crystal; symmetry; case; functional; remark; result
trigonal EuLaZn₃In; No. 156; -; DFT-r2SCAN; -; "shear sound speed (polycrystalline) 1.935 km/s; θD from elastic constants 220.4 K"
tetragonal Cd₂SSe; No. 115; -; PBEsol on HSE06 bands + SOC; doubtful; "300 K electron mobility averaged over x, y and z 545.7 cm² V⁻¹ s⁻¹; in-plane (basal) electron mobility at 300 K 548.7 cm² V⁻¹ s⁻¹; electron mobility μe in the c direction at 300 K 539.9 cm² V⁻¹ s⁻¹; average in-plane electron mobility at 300 K (strain plane) 544.3 cm² V⁻¹ s⁻¹; electron drift mobility at 300 K, perpendicular to the strain plane 548.7 cm² V⁻¹ s⁻¹; directionally averaged hole mobility at 300 K 40.87 cm² V⁻¹ s⁻¹"
monoclinic Ca₃AlGa₂Si₂NbO₁₄; No. 5; -0.5% uniaxial strain along [100]; DFT-PBEsol; -; total (electronic + ionic) dielectric constant 27.2
tetragonal Al₈NP₇; No. 115; -; evGW0@r2SCAN; -; computed minimum direct energy gap 1.789 eV
tetragonal Nb₃VNi₄; No. 107; -; DFT-PBEsol; -; "vL (polycrystal) 5.694 km/s; shear sound speed (polycrystalline) 2.458 km/s; θD from elastic constants 347.0 K"
monoclinic Tl₂SnMg₂Te₄; No. 12; -; DFT-PBEsol; -; "shear sound speed (polycrystalline) 1.399 km/s; θD from elastic constants 146.5 K"
monoclinic InGa₂Al₂N₅; No. 8; -; HLE16; -; conduction-band effective mass 0.26 mₑ
tetragonal MgPbP₂; No. 122; -; DFT (LDA); without LO-TO splitting; ω_max(Γ) 364 cm-1
orthorhombic Ba₂In₂O₅; No. 46; +2% biaxial strain in the (001) plane, other dimensions held; DFT-r2SCAN; doubtful; total (electronic + ionic) dielectric constant 16.6
Na2GeCl4; Cmmm; -; revTPSS; doubtful; conduction-band effective mass 0.73 mₑ
monoclinic GaB₄As₅; No. 8; -; DFT-PBEsol; -; computed energy band gap 0.43 eV
tetragonal Fr₂MgH₄; No. 139; -; r2SCAN+SOC; -; formation energy -0.28 eV atom⁻¹
monoclinic InGaP₂; No. 8; -; MACE-MPA-0 (machine-learned potential); -; formation energy -0.30 eV atom⁻¹
trigonal CsScGeBr₆; No. 149; -; DFT-PBEsol; -; formation energy -1.53 eV atom⁻¹
trigonal ScY₃Ga₂N₆; No. 156; -; DFT-PBEsol; -; atomic volume 15.0 Å^3/atom
NbAu2; P6/mmm; at 4 GPa; WC; -; computed energy band gap 0.00 eV